Simulation summary

formula, symmetry, case, functional, remark, result
Si, No. 227, "Cu on an interstitial site at the 90° Lomer dislocation, Burgers vector 1/2⟨110⟩, line along ⟨110⟩, glide plane (001), core structure: 5/7 ring, one defect per 15.4 Å of line", DFT (r2SCAN), this method missed its lab check; the crystal between the cell's cores is strongly sheared, "binding energy to the dislocation (positive if they attract, Fermi level 0.21 eV above the valence band) 0.29 eV; binding energy to the dislocation (positive if they attract, Fermi level 0.54 eV above the valence band) 0.48 eV"
GaAs, No. 216, "Mn_Ga at the Ga core of the 30° Shockley partial dislocation, Burgers vector 1/6⟨112⟩, line along ⟨110⟩, glide plane (111), core structure: glide set, with its core atoms paired along the line, one defect per 16.0 Å of line", DFT (r2SCAN), "this method missed its lab check in Si; includes the potential of a charged line, which depends on the cell", "binding energy to the dislocation (positive if they attract, charge -1) 0.17 eV; binding energy to the dislocation (positive if they attract, charge +1) 0.91 eV"